Relaxed structures from a DFT study of a free-standing (101) film of 8 cation layers cut from polar orthorhombic (Pca21) ZrO2; polar axis c, with 3 H2O taken up on each face and 1 × (H⁺ taken off on the positive face and H⁺ added on the negative face) per 37 Å² cell

They can include metastable forms, forms that only their symmetry keeps from distorting, and reference structures, such as a clean host or a free molecule. Many lattices were held, and may come from another functional. Learned potentials proposed many of the starting structures, and made any amorphous part.

A film (12 H, 38 O and 16 Zr atoms), relaxed in r2SCAN+rVV10:
66
Lattice="5.0622 0 0 0 7.3253 0 0 0 32.2" pbc="T T F"
H 1.382 0.704 7.019
H 1.55 5.26 7.181
O 1.436 4.388 7.585
O 1.65 0.054 7.674
H 3.855 0.807 8.395
H 4.116 3.064 8.657
H 3.307 5.87 8.73
O 4.352 0.901 9.217
O 4.354 3.519 9.474
Zr 1.308 4.123 9.529
O 2.73 5.832 9.499
O 2.029 2.205 9.619
Zr 1.263 0.286 9.668
O 0.353 5.854 10.364
Zr 3.639 2.168 11.105
O 2.65 0.182 11.394
O 2.369 4.021 11.364
O 0.319 1.21 11.479
Zr 3.734 5.625 11.516
O 4.772 3.858 12.102
Zr 1.351 0.332 13.086
O 2.769 2.084 13.087
O 4.707 6.526 13.18
Zr 1.363 3.723 13.286
O 2.344 5.632 13.281
O 0.408 2.006 14.112
Zr 3.71 5.741 14.92
O 2.346 0.208 14.968
O 0.362 4.644 15.002
Zr 3.718 1.852 15.117
O 2.736 3.723 15.085
O 4.704 0.085 15.872
Zr 1.351 3.84 16.723
O 4.689 2.76 16.848
O 2.716 5.622 16.791
O 2.325 1.835 16.921
Zr 1.355 7.267 16.95
O 0.347 5.504 17.699
O 0.334 0.827 18.648
Zr 3.701 1.952 18.55
O 2.337 3.741 18.627
Zr 3.717 5.365 18.802
O 2.721 7.249 18.75
O 4.716 3.602 19.557
Zr 1.311 0.031 20.358
O 2.662 1.86 20.401
O 4.67 6.218 20.529
Zr 1.368 3.466 20.646
O 2.244 5.361 20.58
O 0.3 1.702 21.353
O 2.413 0.007 22.118
Zr 3.552 5.52 22.256
Zr 3.654 1.592 22.382
O 2.888 3.495 22.363
O 0.352 4.431 22.536
H 1.031 4.922 23.056
H 0.588 7.075 23.236
O 4.684 7.109 23.233
H 0.144 3.289 23.615
O 2.369 5.7 24.048
O 4.918 2.463 24.122
H 0.666 1.945 24.276
H 2.453 0.075 24.431
O 2.47 1.08 24.463
H 2.465 5.013 24.714
H 3.065 1.325 25.181
